Computed values

Compound & System & Functional & Remark & Result \\
\hline
β-Si3N4(0001) with 6.0 OH and 6.0 NH per nm² & reaction O-H* + HfCp(OMe)3 → O-Hf(OMe)3* + CpH (HfCp(OMe)3 = (cyclopentadienyl)trimethoxohafnium), 1.50 nm² cell & r²SCAN+rVV10 & not checked against measurements; the slab has a lower form & reaction energy to the adsorbed products, relative to the separated reactants -0.88 eV; E(separated products) − E(separated reactants) -0.40 eV; E(separated products) − E(separated reactants), with the surface annealed -0.52 eV; desorption energy of the gaseous by-product 0.48 eV \\
reaction cyclo[C(CH2CH3)CH2CHCHCHCH]* → PhEt* + H* on Mo(111) & PhEt: ethylbenzene & rev-vdW-DF2 & not checked against measurements & reaction energy E_rxn, non-interacting separate adsorbates -0.51 eV \\
low-density a-SiO2 & reaction Si-O + HF → Si-F + H-O of one molecule with one Si-O bond, one bond chosen as representative, 1.62 Å long, coordination 4 O at the attacked Si and 2 Si at the leaving O, angle at that O 129° & r²SCAN on r²SCAN+rVV10 geometries & the same calculation in r2SCAN+rVV10 missed its lab check on reaction energies; the glass is a bond-switching model & reaction energy ΔE referenced to the isolated molecule and the bare glass, negative if favorable 0.34 eV \\
decomposition of surface-bound SiH3CH3 to surface-bound SiH2CH3 and hydrogen adatom on Cu(111) & - & optB88-vdW//rev-vdW-DF2 & not checked against measurements & reaction energy E_rxn, non-interacting separate adsorbates -0.35 eV \\
hydroxylated monoclinic ZrO2(-111), with 2.3 terminal OH, 2.3 bridging OH and 2.3 H2O per nm² & etch step *Zr + *OH + HCl(g) → *Zr-Cl + H2O(g) (HCl turning OH into H2O), 1.33 nm² surface cell & rev-vdW-DF2//r²SCAN+rVV10 & not checked against measurements & net energy change from isolated reactants to isolated products -0.37 eV; net energy change from separated reactants to separated products at the best site located -0.44 eV; energy of the adsorbed products relative to the separated reactants -1.42 eV; desorption energy of the gas-phase product 1.05 eV \\
W (110), bare & reaction H2 → H* + H*, 1.13 nm² supercell & RPBE//r²SCAN+rVV10 & not checked against measurements & reaction energy to the adsorbed products, relative to the separated reactants -1.22 eV \\
formation of cyclo[CCCH2CHCHCCH2CH]* and H* from cyclo[CCCH2CHCHCHCH2CH]* on the Rh(111) facet & - & r²SCAN+rVV10//rev-vdW-DF2 & not checked against measurements; the slab's lower magnetic state isn't used & reaction energy E_rxn, non-interacting separate adsorbates -0.11 eV \\
Al(acac)I* dissociation to AlI* and acac* on Al/Co-terminated CoAl(110) & acac: acetylacetonate & optB88-vdW//rev-vdW-DF2 & this method puts whole depositions too far uphill; a pose with a barely broken bond is lower & reaction energy E_rxn, non-interacting separate adsorbates 0.82 eV \\
the reaction NbF2* + H* → NbF* + HF* on Si-terminated NbSi2(10-12) & - & rev-vdW-DF2 & this method puts whole depositions too far uphill; the surface itself rearranges & reaction energy E_rxn, non-interacting separate adsorbates 1.14 eV \\
HCOOH* dissociation into HCO* and OH* on Ir(111) & - & rev-vdW-DF2 & not checked against measurements & reaction energy E_rxn, non-interacting separate adsorbates 0.11 eV \\
amorphous carbon-doped silicon oxide (SiCOH) with a methyl/Si molar ratio of two thirds (represented by Si27C18O45H54) & reaction Si-CH3 + H2S → Si-SH + CH4 of one molecule with one Si-CH3 bond, scission of one 1.83 Å bond chosen for its low-lying transition state, with 3 O and 1 C around the attacked silicon and 3 H and 1 Si around the leaving carbon, whose other bonds lie 111°, 111° and 111° from it & rev-vdW-DF2 on r²SCAN+rVV10 geometries & the same calculation in r2SCAN+rVV10 missed its lab check on reaction energies; the glass is a bond-switching model & energy of reaction (referenced to the free gas and pristine glass, with the byproduct desorbed to the gas phase, negative when favorable) -0.62 eV \\
bare TiN(100) slab & reaction [C6H13S]* + MoCl5 → Cl* + [C6H13S]MoCl4 at a full inhibitor layer of hexanethiol (bound by HexSH → C6H13S* + ½ H2; 5.6 per nm²), 1.78 nm² supercell & optB88-vdW//r²SCAN+rVV10 & not checked against measurements & E(separated products) − E(separated reactants) 0.65 eV \\
decomposition of surface-bound HCO to surface-bound CH and oxygen adatom on Ru(0001) & - & optB88-vdW//rev-vdW-DF2 & not checked against measurements & reaction energy E_rxn, non-interacting separate adsorbates -1.33 eV \\
the reaction Mo(CO)5* → Mo(CO)4* + CO* on Si-terminated Mo3Si(110) & - & optB88-vdW//rev-vdW-DF2 & this method puts whole depositions too far uphill; a bond is so stretched that an adsorbate may be little more than its pieces & reaction energy E_rxn, non-interacting separate adsorbates -0.97 eV \\
otherwise Cl-covered Si(001)-2×1 with rebonded SB steps & reaction Cl* + H* → HCl(g) (recombinative desorption) at two neighbouring rebonded atoms at a step's foot (Si-Cl and Ge-H), 4.73 nm² cell & RPBE//r²SCAN+rVV10 & not checked against measurements & reaction energy including product desorption 2.31 eV; energy of reaction to the adsorbed products (desorption not included) 2.05 eV; desorption energy of the gaseous product 0.26 eV \\
reaction Ru(Me-amd)2* → Ru(CH3NC(CH3)NCH2)(Me-amd)* + H* on Al-terminated RuAl(100) & Me-amd: N,N'-dimethylacetamidinate & RPBE//rev-vdW-DF2 & this method puts whole depositions too far uphill & reaction energy E_rxn, non-interacting separate adsorbates -0.06 eV \\